Calculated properties

boundary diffusion of C in fcc Rh along the Σ11 (113)[1-10] symmetric tilt boundary; r2SCAN (remark: this method missed its lab check); migration barrier of the interstitial C (along [1-10]): 1.18 eV; migration barrier of the interstitial C (along [33-2]): 1.31 eV
C diffusion along the (10-12)[1-210] symmetric tilt grain boundary in hcp Ru; RPBE (remark: the same calculation in r2SCAN missed its lab check); migration barrier of the interstitial C (along [1-210]): 0.77 eV; migration barrier of the interstitial C (along [10-1-1]): 1.94 eV
C diffusion along the coincidence interface of Rh(111) with O-terminated α-quartz SiO2(0001), 13:4 coincidence cell, rotation angle 13.9°, SiO2 strained by -1.5% and -1.5%; r2SCAN (remark: this method missed its lab check; an idealized interface); migration barrier of the interstitial C (along [-101]): 1.15 eV; migration barrier of the interstitial C (along [1-21]): 1.15 eV
grain boundary diffusion of C in bcc Nb along the Σ5(210)[001] symmetric tilt boundary; PBEsol (remark: the same calculation in r2SCAN missed its lab check); migration barrier of the interstitial C (along [001]): 1.54 eV; migration barrier of the interstitial C (along [1-20]): 2.17 eV
C atom migration along the coincidence-matched Rh(111)/TiN(111) heterointerface with N-terminated TiN, 16:13 coincidence cell, rotation angle 13.9°, TiN strained by -0.4% and -0.4%; RPBE (remark: the same calculation in r2SCAN missed its lab check; an idealized interface); migration barrier of the interstitial C (along [-101]): 1.11 eV; migration barrier of the interstitial C (along [1-21]): 1.11 eV